Calculated properties

Within r2SCAN, C at the (11-22)[1-100] symmetric tilt grain boundary in hcp Ru (interstitial, 4.23 solute atoms per nm²) is found to have a nearest-neighbor C-Ru distance (shortest) of 2.07 Å, a Bader charge of the C solute of -0.84 e and a normal expansion relative to the clean grain boundary of 0.16 Å.